{"formula": "zinc-blende silicon carbide", "case": "H_i–Al_Si pair, 3C polytype, charge 0, Cs symmetry, local vibrational mode: the 2nd highest of 3, a bend or wag of H across its bond to C", "xc": "r2SCAN meta-GGA", "change in harmonic wavenumber upon deuteration at the defect's H site [cm^-1]": -392.1, "harmonic H/D frequency ratio with the defect's H replaced by D": 1.361, "Δν_harm (¹²C→¹³C, one C at 1.10 Å from defect H) [cm^-1]": -2.0}
{"formula": "ordered Hf0.5Zr0.5O2", "sg": "Pc", "case": "La_Zr–C_O pair, polar orthorhombic phase, Hf and Zr in alternate (001) planes, charge +1, at a 4-fold site of O, C1 symmetry, local vibrational mode: the only one", "xc": "r2SCAN meta-GGA", "remark": "its lab check passed, but had no case like this; the structure may be metastable in r2SCAN", "¹²C→¹³C isotope shift of the harmonic frequency for the defect's C atom [cm^-1]": -22.1}
{"formula": "gallium nitride", "case": "Cd_Ga–B_Ga pair, charge -1, C1 symmetry, local vibrational mode: the 3rd highest of 7", "xc": "r2SCAN meta-GGA", "remark": "may lie within the host's longitudinal optical band", "harmonic vibrational frequency shift on substituting ¹⁰B for the defect's ¹¹B [cm^-1]": 9.4}